Calculated properties

With rVV10, we obtain for ClF₄NPb₄ [Cm] (using the Sn₄NF₄Cl cell parameters) an average nearest-neighbor distance of 2.312 angstrom and a Pb-site bond distance averaged over the first neighbor shell of 2.377 angstrom.
With rev-vdW-DF2, we obtain for NaO₃P [R3m] (using the AgPO₃ cell parameters) an average nearest-neighbor distance of 1.657 angstrom.
Calculations on ordered Zr₀.₂₅Ti₀.₇₅O₂ [Cm] (shear strain of +4.5% between the [001] and [010] directions) with DFT-PBE (remark: doubtful: the cells may differ in a second way, such as a distortion that only some of them made, so their differences needn't come from the stated change) yield an average nearest-neighbor distance of 1.929 angstrom, a shortest Zr nearest-neighbour distance of 2.018 angstrom and a maximum distance from Zr to its first-shell neighbors of 2.190 angstrom.
Calculations on AgCl₆K₄Na [Cmmm] (shear strain of +2.25% between the [010] and [001] directions) with DFT-PBE yield an average nearest-neighbor distance of 2.901 angstrom, a shortest Ag nearest-neighbour distance of 2.724 angstrom and a maximum distance from Ag to its first-shell neighbors of 2.724 angstrom.
With DFT-r2SCAN, we obtain for AsGa₃Sb₂ [I-4m2] (using the Al₃AsSb₂ cell parameters) an average nearest-neighbor distance of 2.587 angstrom and a ⟨d_NN⟩ (Ga site, 4-fold coordination) of 2.606 angstrom.
With DFT-PBE, we obtain for a freestanding sheet of MgS₂Sn an average nearest-neighbor distance of 2.502 angstrom, a height difference Δz between the highest and lowest atoms of 4.748 angstrom, a lattice constant a of 4.031 angstrom and a ⟨d_NN⟩ (Mg site, 3-fold coordination) of 2.333 angstrom.
With DFT-PBE, we obtain for ordered SnS₀.₅Te₀.₅ [P4/mmm] (using the Pb₂STe cell parameters) an average nearest-neighbor distance of 3.157 angstrom and a ⟨d_NN⟩ (Sn site, 6-fold coordination) of 3.157 angstrom.
Calculations on Al₂AsGa₆P₇ [P3m1] ((0001) biaxial strain, ε_∥ = +2.25%, ε_⊥ = 0) with DFT-r2SCAN yield an average nearest-neighbor distance of 2.394 angstrom, a shortest P nearest-neighbour distance of 2.388 angstrom and a maximum distance from P to its first-shell neighbors of 2.412 angstrom.
Calculations on F₄NaY [R-3m] (+1.5% strain along [0001], no Poisson relaxation) with DFT-PBE yield an average nearest-neighbor distance of 2.277 angstrom, a shortest Y nearest-neighbour distance of 2.158 angstrom and a maximum distance from Y to its first-shell neighbors of 2.334 angstrom.
Calculations on B₆Y [Pm-3m] (using the LaB₆ cell parameters) with DFT-PBEsol yield an average nearest-neighbor distance of 1.845 angstrom and a ⟨d_NN⟩ (Y site, 24-fold coordination) of 3.035 angstrom.
Calculations on tetragonal perovskite KNbO₃ (-2.25% strain along [110], no Poisson relaxation) with DFT-r2SCAN yield an average nearest-neighbor distance of 2.078 angstrom, a shortest K nearest-neighbour distance of 2.751 angstrom and a maximum distance from K to its first-shell neighbors of 2.932 angstrom.
With DFT-PBEsol, we obtain for MoWB8 [C2/m] (+2.4% uniaxial strain along [001], other dimensions held) an average nearest-neighbor distance of 1.890 angstrom, a shortest B nearest-neighbour distance of 1.805 angstrom and a maximum distance from B to its first-shell neighbors of 1.957 angstrom.